compound, case, theory, mean nearest-neighbour (NN) spacing [Å], vertical distance between the top and bottom atoms [Å], average distance from the S site to its 3 nearest neighbors [Å]
indium(II) sulfide (InS), "sheet, at the lattice parameters of InSe", GGA-PBEsol, 2.539, 3.009, 2.547